First-principles data

According to DFT (LDA), MnAs₂O₆ [P3̄1m, #162] has a maximum local spin moment of 4.366 Bohr magnetons.
At the DFT-PBE level, AgCrO2 [R-3m] (on the lattice of NaCrO2) shows a maximum local spin moment of 2.758 Bohr magnetons.